First-principles data

Formula & Symmetry & System & Method & Remark & Electron affinity (EA) [eV] \\
\hline
monoclinic In$_{3}$GaS$_{4}$ & No. 8 & 2D slab, 2-layer slab & SCAN & doubtful & 4.81 \\